Computed values

optB88-vdW gives Ba3Ag2Bi4 in C2/m, monoclinic (keeping the Ba3Ag2Sb4 lattice) (remark: doubtful: a control may not isolate what it is meant to, or may not be quite as described) a D(E) averaged from about 0.2 eV below to about 0.2 eV above EF of 0.214 states/eV per atom.
MS-PBEl predicts that Hf3TiO8 in I-42m has an E_f of -3.34 eV per atom.
rev-vdW-DF2 predicts that Sn2STe in R-3m has a R(589 nm) of 67.98 %, a refractive index n (λ = 589 nm) of 4.174, an extinction coefficient k at 589 nm of 5.038, a refractive index n (λ = 193 nm) of 1.303 and an extinction coefficient k at 193 nm of 1.571.
LDA predicts that WIrNi2 in I4/mmm, tetragonal (remark: doubtful: the average over energy may be far from the value at the Fermi level itself, and can even change the other way) has a D(E) averaged from about 0.2 eV below to about 0.2 eV above EF of 0.796 states/eV per atom.
r²SCAN predicts that CdAl4SbAs3Se in Pm has a directional harmonic mean hole mass ⟨1/mh*⟩⁻¹ of 0.308 m₀.
OFR2 predicts that CaY3In8 in R3m, rhombohedral has a D(E) averaged from about 0.4 eV below to about 0.4 eV above EF of 0.547 states/eV per atom.
r2SCAN+D3(BJ) predicts that Hf3Te2 in I4/mmm, tetragonal ((001) in-plane biaxial strain of +1.2%) has a mean atomic volume of 25.0 Å3/atom.
MACE-MPA-0 (machine-learned potential) gives Ni3Al4 in R-3m, rhombohedral a mean atomic volume of 14.8 Å3/atom.
HSE06 predicts that BaGd2NiO5 in Immm has a maximum atom-resolved spin moment of 6.850 Bohr magnetons.
HSE06 gives Ti3NbFe2 in P4/mmm, tetragonal a D(E) averaged from about 0.2 eV below to about 0.2 eV above EF of 0.365 states/eV per atom, an arithmetic mean of the Voigt and Reuss shear moduli of 105.1 GPa, a polycrystalline Young's modulus (Hill) of 264.7 GPa, a second-order elastic constant C11 of 375.6 GPa, a second-order elastic constant C12 of 80.72 GPa and a second-order elastic constant C13 of 108.8 GPa.
PBEsol gives BaSrCa2Zn4Sn4 in C2/m, monoclinic (remark: doubtful) a D(E) averaged from about 0.4 eV below to about 0.4 eV above EF of 0.268 states/eV per atom.
r²SCAN gives H-phase Ti2AlC a D(E) averaged from about 0.2 eV below to about 0.2 eV above EF of 0.323 states/eV per atom.